Simulation summary

We ran r2SCAN ΔSCF on an O atom (neighbours Ga at 1.93 Å (which has 4 O), Ga at 2.00 Å (6 O), In at 2.23 Å (5 O), In at 2.55 Å (5 O); 2.48 Å from the defect) at an O vacancy (charge 0; the missing O was bonded to 1 In, 1 Ga and 2 Zn; nearest metals Zn at 1.8 Å, Ga at 1.9 Å, In at 2.0 Å, Zn at 2.5 Å and Zn at 3.7 Å) in a-InGaZnO4 cooled at a rate of 270 × 10¹² K/s (remark: not checked against measurements; a learned potential made the glass) and found that its core-electron binding energy shift ΔCEBE of O 1s from the O mean in the defect-free film is -0.44 eV.